single Fe adatom at a triangular-microfacet step edge (B step) on the (111) face of Au | r2SCAN+rVV10 (remark: this method missed its lab check on barriers) | diffusion barrier for hops on the terrace above the step 0.055 eV | migration barrier along the step bottom, by hopping 0.415 eV | step-descent barrier by hopping, from the upper step edge 0.475 eV | Ehrlich–Schwöbel barrier via hopping (saddle-point energy at the step minus that on the terrace) 0.351 eV | step-descent barrier by exchange, from the upper step edge 0.048 eV | Ehrlich–Schwoebel barrier for exchange (step-descent saddle energy minus terrace saddle energy) -0.076 eV